DFT results

Calculations on the gas-phase dissociative ionization e⁻ + Ru(acac)(cod) → Ru(acac) + cod⁺ + 2 e⁻ (acac: acetylacetonato, cod: 1,5-cyclooctadiene) with r2SCAN-D4//ωB97X-D3(BJ) (remark: not checked against measurements; a ground state's spin is unsure) yield a 0 K thermochemical threshold energy of 12.45 eV.
With ωB97M-V//ωB97X-D3(BJ), we obtain for the gas-phase dissociative electron attachment e⁻ + GeH3I → GeH2I⁻ + H (remark: not checked against measurements) a 0 K thermochemical threshold energy of 0.85 eV.
Calculations on the gas-phase dissociative ionization e⁻ + nBuOH → CH3CH2CH2CHOH + H⁺ + 2 e⁻ (parent molecule: 1-butanol) with PBE0-D3(BJ)//ωB97X-D3(BJ) yield a 0 K thermochemical threshold energy of 17.46 eV.
Calculations on the gas-phase EI fragmentation pathway HfCl(OH) + e⁻ → Hf(OH) + Cl⁺ + 2e⁻ with PBE0-D3(BJ)//ωB97X-D3(BJ) (remark: not checked against measurements; the spin-orbit correction may lower a closed shell slightly too much) yield a 0 K thermochemical threshold energy of 18.06 eV.
With r2SCAN-D4//ωB97X-D3(BJ), we obtain for the gas-phase dissociative electron attachment e⁻ + HfCp2F → HfCpF⁻ + Cp (remark: not checked against measurements) a 0 K thermochemical threshold energy of 3.94 eV.
With ωB97M-V//ωB97X-D3(BJ), we obtain for the gas-phase dissociative ionization e⁻ + BCl(OMe) → B(OMe)⁺ + Cl + 2 e⁻ (remark: not checked against measurements) a 0 K thermochemical threshold energy of 12.08 eV.
With ωB97M-V//ωB97X-D3(BJ), we obtain for the gas-phase dissociative electron attachment e⁻ + HfBr(NMe2)3 → HfBr(NMe2)2⁻ + NMe2 (remark: not checked against measurements) a 0 K thermochemical threshold energy of 3.76 eV.
Calculations on the reaction PdOBr(g) + e⁻ → PdO(g) + Br⁻(g) with r2SCAN-D4//ωB97X-D3(BJ) (remark: not checked against measurements) yield a 0 K thermochemical threshold energy of -0.28 eV.
With ωB97M-V//ωB97X-D3(BJ), we obtain for the gas-phase dissociative ionization e⁻ + Ta(NtBu)(NH2)2 → Ta(NH2)2 + NtBu⁺ (rearranged) + 2 e⁻ (remark: not checked against measurements) a 0 K thermochemical threshold energy of 11.88 eV.
Calculations on the electron-impact fragmentation of Ge(SH)$_{4}$ gas into the positive ion Ge(SH)$_{3}$⁺ and the negative ion SH⁻ with CCSD(T)//ωB97X-D3(BJ) (remark: not checked against measurements) yield a 0 K thermochemical threshold energy of 7.85 eV.
With r2SCAN-D4//ωB97X-D3(BJ), we obtain for the gas-phase dissociative electron attachment e⁻ + SiBr(NMe2)3 → Si(NMe2)3⁻ + Br (remark: not checked against measurements) a 0 K thermochemical threshold energy of 3.38 eV.
With r2SCAN-D4//ωB97X-D3(BJ), we obtain for the gas-phase dissociative ionization e⁻ + IrMeCl3 → IrCl3⁺ + CH3 + 2 e⁻ (remark: not checked against measurements; a ground state's spin is unsure) a 0 K thermochemical threshold energy of 11.38 eV.
With CCSD(T)//ωB97X-D3(BJ), we obtain for the gas-phase dissociative electron attachment e⁻ + SOF3 → SOF2 + F⁻ (remark: not checked against measurements) a 0 K thermochemical threshold energy of -2.50 eV.
With ωB97M-V//ωB97X-D3(BJ), we obtain for the process e⁻ + IrF$_{2}$(NH$_{2}$) → IrF$_{2}$ + NH$_{2}$⁻ (dissociative attachment, gas phase) (remark: not checked against measurements) a 0 K thermochemical threshold energy of 1.78 eV.
Calculations on the gas-phase dissociative electron attachment e⁻ + MoCp2F → MoCp2⁻ + F with ωB97M-V//ωB97X-D3(BJ) (remark: not checked against measurements) yield a 0 K thermochemical threshold energy of 4.03 eV.
Calculations on the gas-phase ion-pair formation e⁻ + BH(OtBu) → B(OtBu)⁺ (as loosely held pieces) + H⁻ + e⁻ with r2SCAN-D4//ωB97X-D3(BJ) (remark: not checked against measurements) yield a 0 K thermochemical threshold energy of 9.69 eV.
Calculations on the gas-phase ion-pair formation e⁻ + TeH(NEtMe) → TeH⁻ + NEtMe⁺ (rearranged) + e⁻ with B2GP-PLYP-D3(BJ)//ωB97X-D3(BJ) (remark: not checked against measurements) yield a 0 K thermochemical threshold energy of 4.89 eV.
With r2SCAN-D4//ωB97X-D3(BJ), we obtain for GaCl⁻ formation by electron attachment to gas-phase GaOCl with loss of a neutral oxygen atom (remark: not checked against measurements) a 0 K thermochemical threshold energy of 2.92 eV.
Calculations on the gas-phase dissociative ionization e⁻ + Si(O)HMe → Si(O)Me⁺ + H + 2 e⁻ with PBE0-D3(BJ)//ωB97X-D3(BJ) (remark: not checked against measurements) yield a 0 K thermochemical threshold energy of 11.66 eV.
With CCSD(T)//ωB97X-D3(BJ), we obtain for SbOF⁻ formation by electron attachment to gas-phase SbO$_{2}$F with loss of a neutral oxygen atom (remark: not checked against measurements) a 0 K thermochemical threshold energy of 0.62 eV.
With CCSD(T)//ωB97X-D3(BJ), we obtain for the gas-phase ion-pair formation e⁻ + Zn(nPr) → Zn⁺ + nPr⁻ + e⁻ (remark: not checked against measurements) a 0 K thermochemical threshold energy of 9.98 eV.
Calculations on the gas-phase electron–PdBr$_{2}$ collision process yielding the PdBr⁺ fragment ion, a neutral Br atom and 2 free electrons with ωB97M-V//ωB97X-D3(BJ) (remark: not checked against measurements; unsure, as CCSD(T) disagrees; includes a large, rough spin-orbit shift) yield a 0 K thermochemical threshold energy of 10.83 eV.
Calculations on the gas-phase dissociative electron attachment e⁻ + ZnMe2(SMe2) → ZnMe(SMe2)⁻ (as loosely held pieces) + CH3 with B2GP-PLYP-D3(BJ)//ωB97X-D3(BJ) (remark: not checked against measurements) yield a 0 K thermochemical threshold energy of 2.31 eV.
Calculations on the gas-phase dissociative electron attachment e⁻ + SiOClBr → SiOCl + Br⁻ with B2GP-PLYP-D3(BJ)//ωB97X-D3(BJ) (remark: not checked against measurements) yield a 0 K thermochemical threshold energy of 0.33 eV.